Calculated properties

Compound  System  Method  Remark  IR intensity per cell with the field normal to the surface [km/mol]
clean Si(111)-2×2 with adatoms  band of the symmetric Si-H stretch of SiH2 bonded to two Si (one mode per cell) at the reacting site after the step Si2H6(g) → Si2H5* + H* (at an adatom and the nearest rest atom (bare Si and bare Si)), 1.5 nm² cell  r2SCAN+rVV10  not checked against measurements; this method's intensities are noisy on Si and Ge, and weak ones by twofold or more; the product may have lower forms  2.4
amorphous SiO2 with 4.1 OH per nm²  band of the bend of OH bonded to Si (mixed with the Si-O stretch of OH bonded to Si; motion of the slab's own bonds; the lower in wavenumber of 2 such; one mode per cell) at the reacting site before the step O-SiHCl2* + H2O → O-SiHCl(OH)* + HCl (earlier: SiHCl3 binds at O-H and loses Cl as HCl), 1.5 nm² cell  r2SCAN+rVV10  not checked against measurements; one small patch, and a learned potential made the glass  0.5